DFT results

1. V_O with added F near the a-SiO2/a-InGaZnO4 interface, depth in a-InGaZnO4 = 3.3 Å, relative to interface 1: HSE (remark: one site in one model; shallow levels aren't counted) stable charge across the gap of amorphous InGaZnO4 1 e
2. Sn on Ga's site near the interface of amorphous Al2O3 on amorphous InGaZnO4, 6.9 Å into the amorphous InGaZnO4 from interface 1: HSE (remark: one site in one model; shallow levels aren't counted) stable charge across the gap of amorphous InGaZnO4 1 e